Simulation summary

Within r2SCAN meta-GGA, the (001) face of LaNiGa2 (Cmmm) (terminated by a half layer of La2Ga over Ni2Ga3) is found to have an E_surf of 1.24 J m⁻².
The (001) surface of YMg2Co (P-1) (ending in Mg over Mg and Y) was studied in r2SCAN meta-GGA, where its E_surf equals 0.72 J m⁻².
The (0001) face of Sc8C3N (R-3m) (terminated by 4 Sc over C3N) was studied in r2SCAN meta-GGA, where its E_surf equals 1.31 J m⁻².
Within r2SCAN meta-GGA, the (100) surface of Ca3NiAg (P21/m) (ending in Ag over Ca) is found to have an E_surf of 0.62 J m⁻².
The (10-10) face of Au2Al2Sn (P63/mmc) (terminated by a half layer of Sn over AuAl) was studied in r2SCAN meta-GGA, where its E_surf equals 0.93 J m⁻².
The (010) face of ZrAuZnSn (Pmmm) (terminated by a half layer of AuSn over ZrZn) was studied in r2SCAN meta-GGA, where its E_surf equals 1.43 J m⁻².
The (100) surface of Sr3SiO5 (I4/mcm) (ending in Sr over 2 O) was studied in r2SCAN meta-GGA (remark: The ionisation energy lies outside the usual range, so it may be wrong), where its E_surf equals 1.11 J m⁻².
Within r2SCAN meta-GGA, the (001) surface of rutile TaO2 (P42/mnm) (ending in half a plane of TaO2 over TaO2) is found to have an E_surf of 1.42 J m⁻².